Computed values

- gaseous As(CF3)2, name: bis(trifluoromethyl)arsenic: ωB97M-V//ωB97X-D3(BJ) As 4p component of the MO emptied upon vertical ionization 90 %, F 2p component of the MO emptied upon vertical ionization 6 %, root-mean-square radius of the orbital emptied on vertical ionisation 1.5 Å
- gaseous AsMe2, name: dimethylarsenic: ωB97M-V//ωB97X-D3(BJ) As 4p component of the MO emptied upon vertical ionization 91 %, H 1s component of the MO emptied upon vertical ionization 8 %, root-mean-square radius of the orbital emptied on vertical ionisation 1.6 Å
- gaseous AsH(NH2), name: amidohydridoarsenic: ωB97M-V//ωB97X-D3(BJ) As 4p component of the MO emptied upon vertical ionization 79 %, N 2p component of the MO emptied upon vertical ionization 19 %, root-mean-square radius of the orbital emptied on vertical ionisation 1.6 Å